Compound, Case, Method, Remark, Result
"adsorbed CF on the hydroxylated (-111) surface of monoclinic ZrO2, with 4.5 bridging OH groups per nm²", "coverage 0.75 per nm², intact", RPBE-D3//r2SCAN+rVV10, "not checked against measurements; at best metastable, as a reacted form is lower in r2SCAN+rVV10; a bond of the surface opens", adsorption energy (negative if bound) -1.73 eV
CF4 adsorbed on the clean Cu(111) surface, "coverage 1.14 per nm², intact", vdW-DF2, the same calculation in r2SCAN+rVV10 missed its lab check, adsorption energy (negative if bound) -0.16 eV
"C2H2 adsorbed on hydroxylated monoclinic HfO2(-111), with 2.3 terminal OH and 2.3 bridging OH per nm²", "coverage 0.76 per nm², intact", r2SCAN+rVV10 in VASP, not checked against measurements; a bond of the surface opens, adsorption energy (negative if bound) -0.73 eV
"HBr adsorbed on Si(110), with one H on each top Si atom", "coverage 0.80 per nm², intact", ωB97M-V//r2SCAN+rVV10, not checked against measurements, adsorption energy (negative if bound) -0.15 eV
SiH2I2 adsorbed on the clean Ir(111) surface, "coverage 0.98 per nm², intact", vdW-DF2, "the same calculation in r2SCAN+rVV10 missed its lab check; at best metastable, as a reacted form is lower in r2SCAN+rVV10", adsorption energy (negative if bound) -0.58 eV
"(CH3)2NNH2* on CH2CHCHCH2-precovered Mo(110), 1.8 CH2CHCHCH2 nm⁻²", 1.12 nm² cell, r2SCAN+rVV10//rev-vdW-DF2, the same calculation in rev-vdW-DF2 missed its lab check on clean surfaces, adsorption energy (negative if bound) -1.54 eV; change in adsorption energy from the clean surface (positive if weaker) 0.43 eV
aniline adsorbed on α-cristobalite SiO2(101) with 2.4 OSiMe3 and 2.4 OH per nm², "coverage 0.61 per nm², intact", rev-vdW-DF2//r2SCAN+rVV10, "not checked against measurements; distant slab atoms move, so it may depend on the cell's size; one of several forms of this termination", adsorption energy (negative if bound) -0.76 eV
SO2 adsorbed on β-Si3N4(0001) with 6.0 NH2 and 6.0 NH per nm², "coverage 0.67 per nm², intact", ωB97M-V//r2SCAN+rVV10, not checked against measurements, adsorption energy (negative if bound) -0.52 eV
W(CO)6 on Ru(0001) with one hcp-hollow O per four surface Ru atoms in a (2×2) arrangement, "coverage 0.99 per nm², intact", rev-vdW-DF2, "not checked against measurements; at best metastable, as a reacted form is lower in r2SCAN+rVV10", adsorption energy (negative if bound) -2.49 eV
Al(CH3CH(CH2)CH3)Br2 adsorbate on Al3Sc(111) with mixed Al/Sc termination, -, RPBE//rev-vdW-DF2, the same calculation in rev-vdW-DF2 missed its lab check, "adsorption energy (negative if bound) -0.75 eV; formation energy (against Al(s), HBr(g), CH4(g) and H2(g)) 0.29 eV"
"SiH3 adsorbate on dimerized Si0.5Ge0.5(100), 2×1 reconstruction, every dimer atom carrying exactly one H", "coverage 0.82 per nm², intact", rev-vdW-DF2//r2SCAN+rVV10, "not checked against measurements; one random arrangement of the alloy; at best metastable, as a reacted form is lower in r2SCAN+rVV10; a bond of the surface opens", adsorption energy (negative if bound) -0.95 eV
"H2S adsorbed on fluorinated α-Al2O3(1-102), with 8.2 terminal F and 8.2 bridging F per nm²", "coverage 0.82 per nm², intact", HSE06-D3//r2SCAN+rVV10, "not checked against measurements; the surface is metastable, as it has a lower form; a bond of the surface opens", adsorption energy (negative if bound) -0.42 eV